According to LDA, B27 titanium monosilicide has a DOS within ~0.2 eV of EF of 0.322 states/eV per atom.
According to PBE, PbHCl (P63/mmc) (remark: doubtful) has a DOS within ~0.2 eV of EF of 0.090 states/eV per atom.
At the PBE level, a (100) slab of palladium gallium antimonide Pd2GaSb (about 7 Å thick (on the ordered crystal's own axes), with Bi for the outermost Sb) shows a DOS within ~0.2 eV of EF of 0.415 states/eV per atom.
According to PBE, the (110) surface plane of bcc indium (15.7 Å film) (remark: doubtful) has a DOS within ~0.2 eV of EF of 0.565 states/eV per atom.
At the RPBE level, the (11-20) surface of ZrTiCS (R3m) (6.7 Å film) shows a DOS within ~0.2 eV of EF of 0.578 states/eV per atom.
According to PBEsol, the (110) surface plane of ordered Ta0.5Nb0.5P (Pmm2, No. 25) (5.9 Å film) (remark: doubtful) has a DOS within ~0.2 eV of EF of 0.471 states/eV per atom.
At the PBEsol level, the (10-10) surface plane of Ti-Ga compound Ti2Ga (P6_3/mmc, No. 194) (3.9 Å film) shows a DOS within ~0.2 eV of EF of 2.069 states/eV per atom.
At the PBE+D3(BJ) level, TiSTe (P3m1, No. 156) shows a DOS within ~0.2 eV of EF of 0.435 states/eV per atom and an average Fermi velocity of 3.229 10⁵ m/s.
According to PBE, the (101) surface plane of lanthanum manganese germanide LaMn2Ge2 (I4/mmm, No. 139) (11.4 Å film) has a DOS within ~0.2 eV of EF of 0.771 states/eV per atom, a spin polarization near EF of -24.03 % and a highest spin magnetic moment among all atomic sites of 3.114 μB.
According to PBE, hcp Ru (P63/mmc) has a DOS within ~0.2 eV of EF of 0.813 states/eV per atom and an average Fermi velocity of 6.684 10⁵ m/s.
According to PBE, a (311) film of Al (about 11 Å thick, with In for the outermost Al) (remark: doubtful) has a DOS within ~0.2 eV of EF of 0.345 states/eV per atom.
According to PBEsol, the (11-20) surface of HfWVC3 (P3m1) (9.4 Å film) has a DOS within ~0.2 eV of EF of 0.313 states/eV per atom.